Computed values

1. Pb4SnSeTe2S2 [Imm2]: DFT (PBEsol) (remark: doubtful: it includes the strain energy of another functional's geometry) energy of mixing from Pb4SnSeTe4 and Pb4SnSeS4 in the Imm2 structure 39.40 meV/atom